Computed values

Ge, S–vacancy pair, at the measured lattice, charge -1, spin 1/2, about Cs symmetry, nucleus: Ge with 4 Ge at 2.45 to 2.51 Å, 4.44 Å from the atom with the most spin, mean of 2 alike by r2SCAN on HSE06 geometries (remark: probably depends on the cell's size; sensitive to the k-mesh; the isotropic part lacks core polarization) → a$_{iso}$(⁷³Ge) -8.48 MHz, uniaxial part (A∥ − A$_{iso}$)/2 of the Ge-73 hyperfine tensor -0.90 MHz
Si$_{2}$H$_{6}$* → SiH$_{3}$SiH$_{2}$* + H* on the Si-terminated NbSi$_{2}$(10$\bar{1}$2) surface with 3.9 N(CH$_{3}$)$_{2}$/nm² preadsorbed, 1.53 nm² cell by rev-vdW-DF2 (remark: the layer rearranges into a higher form than its reference, and a lower one may exist) → stretched Si-H bond length in the TS geometry (bond breaking) 1.92 Å, absolute value of the transition-state imaginary frequency, frozen slab 77 1/cm, Q$_{ads}$^TS (Bader, net) -0.64 e, ZPE difference between transition state and initial state -0.03 eV